Computed values

Ba3Ge5 in Cmcm
functional: r2SCAN meta-GGA
formation energy: -0.6 eV per atom

NaCuO in I4/mmm
functional: HSE06 hybrid DFT
formation energy: -1.0 eV per atom

Cu3Ag2 in P4/m
functional: r2SCAN meta-GGA
formation energy: 0.1 eV per atom

Ti3Se4 in P63/m
functional: r2SCAN meta-GGA
formation energy: -1.4 eV per atom

Sn4SbSe7 in Cm
functional: r²SCAN+rVV10
formation energy: -0.4 eV per atom

Hf3TaN in Pm-3m
functional: r2SCAN meta-GGA
formation energy: -0.8 eV per atom

Hf24Ge15Bi in Imm2
functional: r2SCAN meta-GGA
formation energy: -0.7 eV per atom

BiZr4Te3 in P-6m2
functional: r2SCAN meta-GGA
formation energy: -0.8 eV per atom

Zr2Rh in I4/mcm
functional: r2SCAN meta-GGA
formation energy: -0.6 eV per atom

Ba2PbUO6 in R-3
functional: r²SCAN+rVV10
formation energy: -3.0 eV per atom

ZrRhSb in F-43m
functional: r²SCAN+rVV10
formation energy: -1.1 eV per atom

cotunnite-type BaH2, spin polarisation off
functional: r²SCAN+rVV10
formation energy: -0.7 eV per atom
experimental value: BaH2 (Pnma): formation enthalpy = -40.9 kcal/mol (298 K)

FeSiB in Pnnm
functional: r2SCAN meta-GGA
formation energy: 0.0 eV per atom

Zr3TaN4 in Pm-3m
functional: r2SCAN meta-GGA
formation energy: -1.7 eV per atom

Hf2Ga in I4/mcm
functional: r2SCAN meta-GGA
formation energy: -0.5 eV per atom

Sc4Se3S in Pm-3m, spin polarisation off
functional: r²SCAN+rVV10
formation energy: -1.9 eV per atom

Ta4Nb2W3 in I4/mmm
functional: r2SCAN meta-GGA
formation energy: -0.1 eV per atom

BaTm2Te4 in Pnma
functional: r2SCAN meta-GGA
formation energy: -1.8 eV per atom

ZnGeTeO6 in P-31c
functional: HSE06 hybrid DFT
formation energy: -1.2 eV per atom

monoclinic WO3 in P2_1/c
functional: r²SCAN+rVV10
formation energy: -2.3 eV per atom
experimental value: formation enthalpy = -200.8 kcal/mol (yellow, 298 K)

InGaSnO5 in Pnma
functional: HSE06 hybrid DFT
formation energy: -1.7 eV per atom

HfMoAl in Cmcm
functional: r2SCAN meta-GGA
formation energy: -0.4 eV per atom

CdPuO4 in Cmmm
functional: r2SCAN meta-GGA
formation energy: -2.2 eV per atom

Ti2AuBe2 in P4/mbm
functional: r2SCAN meta-GGA
formation energy: -0.4 eV per atom